Ca₂Au₃Al₂ (No. 63) was studied in DFT (r2SCAN), where its real relative permittivity (n² − k²) at 633 nm equals -8.2 and its dielectric loss factor ε″ at 633 nm wavelength equals 11.